TaWSe$_2$Te$_2$ [P3m1, no. 156]
functional: rev-vdW-DF2
calculated band gap: 0.0 eV

SnSi$_2$O$_6$ [C222, no. 21]
functional: DFT-PBE
remark: doubtful
hole effective mass m$_h$* harmonically averaged over directions: 1.876 m_e

2H delafossite copper aluminum oxide
functional: mBJ
calculated band gap: 2.2 eV

K2AuAs [Cmcm], +1% biaxial strain in the (001) plane
functional: DFT-PBEsol
a-axis lattice constant: 10.01 angstrom
b lattice parameter: 7.621 angstrom
unit cell dimension c: 6.108 angstrom
ρ$_{calc}$: 4.988 g cm⁻³
average nearest-neighbor distance ⟨d$_{NN}$⟩: 2.938 angstrom
shortest center-to-vertex distance in the Au coordination polyhedron: 2.497 angstrom

rock-salt CsF [Fm-3m], +2% biaxial strain in the (001) plane
functional: DFT-PBE
elastic strain energy: 2.195 meV per atom
average in-plane stress (tensile positive): 0.747 GPa

ordered Sc$_{0.4}$In$_{0.2}$Al$_{0.4}$N [Immm, no. 71], ε = +3% along [100], all other strain components zero
functional: DFT-r2SCAN
average nearest-neighbor distance ⟨d$_{NN}$⟩: 2.151 angstrom
shortest center-to-vertex distance in the Sc coordination polyhedron: 2.159 angstrom
maximum distance from Sc to its first-shell neighbors: 2.326 angstrom

cubic Sr2NiWO6 [Fm-3m]
functional: DFT-PBEsol
remark: doubtful
average electron effective mass: 0.65 m_e

InCuCs$_2$I$_6$ [Fm$\bar{3}$m, no. 225], at p = 2 GPa
functional: DFT-PBE
lowest optical-branch frequency at the BZ center (negative for an imaginary mode): 12.83 cm⁻¹

FeCuP [P$\bar{6}$2m, no. 189]
functional: DFT-PBE
formation enthalpy: -0.1 eV per atom

LaSbRu$_2$O$_6$ [R3, no. 146]
functional: MACE-MPA-0 (machine-learned potential)
formation enthalpy: -1.7 eV per atom

NbWS2Se2 [P-6m2], +3% uniaxial strain along [11-20], other dimensions held
functional: PBE+D3(BJ)
density of states N(E) averaged over approximately E$_F$ ± 0.2 eV: 0.458 states/eV per atom
elastic strain energy: 8.890 meV per atom
uniaxial stress (+ tensile, − compressive): 5.097 GPa

gray antimony (Sb), under biaxial strain of +2.4% in the (0001) plane
functional: PET-OMat-S (machine-learned potential)
lowest optical-branch frequency at the BZ center (negative for an imaginary mode): 106.0 cm⁻¹

CrBaO$_2$ [P4/mmm, no. 123], under biaxial strain of -2% in the (001) plane
functional: PET-OMat-S (machine-learned potential)
elastic strain energy: 11.12 meV per atom
average in-plane stress (tensile positive): -5.505 GPa

Mg$_2$GeO$_2$Te$_2$ [Cm, no. 8]
functional: DFT-PBEsol
density of states N(E) averaged over approximately E$_F$ ± 0.4 eV: 0.099 states/eV per atom

ordered W$_{0.8}$Mo$_{0.2}$N [Cm, no. 8], at p = 8 GPa
functional: LAK
density of states N(E) averaged over approximately E$_F$ ± 0.2 eV: 0.493 states/eV per atom

CuNi [P$\bar{6}$m2, no. 187]
functional: DFT-PBEsol
a-axis lattice constant: 2.467 angstrom
unit cell dimension c: 4.097 angstrom
ρ$_{calc}$: 9.402 g cm⁻³
average nearest-neighbor distance ⟨d$_{NN}$⟩: 2.467 angstrom